DFT results

1. amorphous Al2O3 on monolayer MoS2, O atom (bonded to 2 Al at 1.71 to 1.72 Å with an angle of 116°; 0.0 Å from the defect's centre; 1.1 Å into the amorphous Al2O3 from the interface) at an O dangling bond (backed by two Al) (charge -1; 1.1 Å into the amorphous Al2O3 from the interface) in a stack: PBEsol ΔSCF on HSE06+D3(BJ) geometries (remark: atoms' shifts narrowly missed their lab check; one small model of the interface; includes a wider rearrangement of the stack) screening part of the defect-induced O 1s core-level shift (same atom, with vs. without the defect) -0.54 eV
2. hydroxyl-covered wurtzite-type ZnO(0001) bearing 5.6 bridge-bonded OH groups per square nanometer, surface O atom (bonded to H and 2 Zn; 0.2 Å above the adsorbate-free surface's top heavy atom) beside intact adsorbed SiMe2(NMe2)2, adsorbate coverage of 0.92 per nm²: r²SCAN ΔSCF on r²SCAN+rVV10 geometries (remark: its lab check passed, but had no case like this; the slab has an unscreened polarization field; a bond of the surface opens) final-state term of ΔE_B(O 1s) relative to the substrate peak 0.97 eV